First-principles data

| Formula | Symmetry | System | Functional | Remark | Result |
|---|---|---|---|---|---|
| hexagonal Sc3RuAl3Si2 | P-62m | - | r2SCAN | - | formation energy -0.81 eV/atom |
| HgC12N6H8Cl2 | P-1 | - | r2SCAN+rVV10 | - | mean Bader basin volume (Hg) 21.8 Å³; mean Bader basin volume (C) 9.4 Å³; mean Bader basin volume (N) 13.5 Å³; mean Bader basin volume (H) 6.4 Å³; mean Bader basin volume (Cl) 32.3 Å³ |
| monoclinic nickel diiodate | P21 | - | r2SCAN | - | distance to the next valence band of its spin 0.00 eV |
| Li6Hf2ZrN6 | P-31m | - | r2SCAN shifted to the HSE06 gap | - | refractive index at long wavelengths 2.50; electronic permittivity 6.23; refractive index at 589 nm 2.63; birefringence at long wavelengths 0.262; birefringence at 589 nm 0.323; Abbe number 14 |
| tetragonal LaMnRhP2 | I-4m2 | - | r2SCAN | - | band centre from the Fermi level (filled shells, Rh 4d) -3.39 eV; electrons per atom (filled shells, P 3p) 3.7; band centre from the Fermi level (filled shells, P 3p) -4.20 eV |
| tetragonal ThV4O12 | I41/acd | - | r2SCAN | - | quadrupole coupling size (V) 3.56 MHz; highest NQR line (V) 0.733 MHz |
| hexagonal Ni2BiTe | P-6m2 | - | r2SCAN | - | absorption of a small sphere in water (400 to 700 nm) 19 μm²/μm³; absorption of a small sphere in water (700 to 1350 nm) 4.2 μm²/μm³ |
| triclinic Rb2WClF6 | P1 | - | r2SCAN+U | - | electron density of states mass 9.4 m_e; effective density of conduction states at 300 K 7.3e+20 per cm³; distance to the next conduction band of its spin 0.01 eV; distance to the conduction bottom of the other spin 0.47 eV; hole density of states mass 15 m_e; effective density of valence states at 300 K 1.5e+21 per cm³ |
| monoclinic KNa4F5 | C2/m | - | r2SCAN | - | volume 13.5 Å³/atom |
| orthorhombic EuNiB3O7 | Cmme | - | HSE06 | - | sizes of the largest moments within atomic spheres (Eu) 5.98 μB; sizes of the largest moments within atomic spheres (Ni) 1.68 μB |
| hexagonal Y9Mg4Ru | P63/mmc | Ru-99 Moessbauer spectrometry | r2SCAN | - | isomer shift against Ru metal (Ru) 0.31 mm/s; quadrupole coupling (Ru) 0.82 mm/s; field gradient Vzz (Ru) 10.6 ×10²¹ V/m²; field gradient's asymmetry (Ru) 0.00 |
| orthorhombic Fe2Ru3Ir7 | Fmmm | - | r2SCAN | - | mean Bader basin volume (Fe) 9.4 Å³; mean Bader basin volume (Ru) 13.2 Å³; mean Bader basin volume (Ir) 15.3 Å³ |
| monoclinic LiPr2OsO6 | P21/c | - | HSE06 | 4f levels left out | calculated least direct gap 2.41 eV |
| tetragonal CaScPt2Ga | I-4m2 | - | r2SCAN | - | field gradient Vzz (Ca) 3.59 ×10²¹ V/m²; field gradient's asymmetry (Ca) 0.00; quadrupole coupling size (Ca) 3.54 MHz; highest NQR line (Ca) 0.759 MHz; field gradient Vzz (Sc) 2.06 ×10²¹ V/m²; field gradient's asymmetry (Sc) 0.00 |
| orthorhombic Pd3Au2Ga8 | Cmmm | - | r2SCAN | - | volume 17.3 Å³/atom |
| gibbsite Al(OH)3 | P21/c | - | r2SCAN+rVV10 | - | elastic constant (C11) 134 GPa; elastic constant (C12) 68.0 GPa; elastic constant (C13) 9.3 GPa; elastic constant (C22) 150 GPa; elastic constant (C23) 5.9 GPa; elastic constant (C33) 142 GPa |